Calculated properties

compound & space group & case & method & result \\
\hline
ZnTe (zinc telluride) & I$\bar{4}$m2 & I on the Te site (I$_\text{Te}$), under -1.2% of biaxial strain in the (001) plane, 12.5% I & DFT-PBE & lattice parameter a 4.318 Å; c-axis length 6.442 Å; mean dopant–neighbour distance over the 4 closest atoms 2.875 Å; relative change in volume per atom 2.944 % \\
NiSi (nickel monosilicide) & Pmmn & (100) slab, 4.4 Å film & optB88-vdW & density of states within about 0.2 eV of the Fermi energy 0.338 states/eV per atom \\
YInN2 & P4/mmm & - & DFT-PBEsol & lattice parameter a 3.372 Å; c-axis length 4.770 Å \\
ordered AlP$_{0.5}$As$_{0.25}$Sb$_{0.25}$ & R3m & (11$\bar{2}$0) slab, 8.1 Å film & DFT-PBE & ionisation energy 5.17 eV \\